Calculated properties

At the r²SCAN level, a (0 0 1)-oriented surface of C9U4Zr5 (I4/mmm, tetragonal) shows a surface energy σ of 1.5 J/m².

At the r²SCAN level, the (010) surface of La8Ta6SiTeO32 (P1) shows a surface energy σ of 1.0 J/m².

According to r²SCAN, a (0 1 0)-oriented surface of Mo3NiPt2 (Cmmm, orthorhombic) has a surface energy σ of 2.5 J/m².

According to r²SCAN, a (10-14)-oriented surface of CO2Sc2Ta (P63/mmc, hexagonal) (remark: perhaps lowered by a distortion) has a surface energy σ of 1.0 J/m².

At the r²SCAN level, a (1 1 -1)-oriented surface of HfO4Ti (P2/c, monoclinic) shows a surface energy σ of 1.1 J/m².

At the r²SCAN level, a (1 1 2)-oriented surface of Si6W5 (I4/mmm, tetragonal) shows a surface energy σ of 2.5 J/m².

According to r²SCAN, a (11-20)-oriented surface of AlFe (R-3m, rhombohedral) has a surface energy σ of 1.8 J/m².

At the r²SCAN level, a (2 1 1)-oriented surface of Be15Co8Ta6 (Fm-3m, cubic) (nonmagnetic calculation) shows a surface energy σ of 3.1 J/m².